{"compound": "Cs3BrI2", "space_group": "P4/mmm", "system": "+0.5% biaxial strain in the (001) plane", "method": "LDA", "frequency of the lowest Γ-point optical mode (negative values denote imaginary frequencies) [cm-1]": 31.28}
{"compound": "tetragonal SrTiO3", "space_group": "I4/mcm", "system": "+2% uniaxial strain along [001], other dimensions held", "method": "PET-OMat-S (machine-learned potential)", "frequency of the lowest Γ-point optical mode (negative values denote imaginary frequencies) [cm-1]": -224.9}